First-principles data

When the (100) surface of FeCoPt (space group Imm2) (6.6 Å film) is calculated with PBEsol, the electron work function is 4.62 eV.
We ran PBEsol on ordered Hf0.5Zr0.5N (space group P4/mmm) and found that its electronic density of states near the Fermi level (within about 0.2 eV) is 0.308 states/eV per atom, its mean Fermi speed is 10.12 10⁵ m/s, its Voigt–Reuss–Hill shear modulus is 165.4 GPa, its VRH Young's modulus is 414.5 GPa, its elastic constant C11 is 491.7 GPa and its elastic constant C12 is 228.7 GPa.
When an ordered Cd0.5Hg0.5Te(11-20) slab (space group P3m1) (11.5 Å film) is calculated with r2SCAN, the IP is 5.38 eV.
We ran PBEsol on the Al_Sn defect in kesterite-type CZTSe (1 in 4) and found that its unit-cell edge length a is 5.622 Å, its lattice constant c is 11.31 Å, its mean distance between the dopant and its 4 nearest neighbours is 2.423 Å and its relative change in volume per atom is -1.756 %.
We ran PBEsol on the Pt_Fe defect (next to 8 Fe) in Fe9Co7 (space group Pm-3m) (1 in 18) and found that its energy of substitution is 0.21 eV.
When a cadmium germanium nitride(11-20) slab (space group P3m1) (6.6 Å film) is calculated with PBE (remark: doubtful: it includes the strain energy of another functional's geometry), the surface energy per unit area is 0.53 J/m2.
When CdHgZnS3 (space group P3m1) is calculated with Stillinger-Weber (force field), the elastic constant C44 is 29.32 GPa, the Poisson's ratio νH in the Hill approximation is 0.311, the longitudinal wave velocity of the polycrystalline aggregate is 4.650 km s⁻¹, the aggregate shear-wave velocity VS is 2.437 km s⁻¹ and the Debye characteristic temperature from elastic data is 284.9 K.
When AgInSn (space group P3m1) is calculated with PET-OMAD-S (machine-learned potential), the bulk modulus B is 59 GPa.